gas-phase dissociation AlMe(PH3) → Al(PH3) + CH3 by CCSD(T)//ωB97X-D3(BJ) (remark: not checked against measurements) => BDE at 0 K 2.87 eV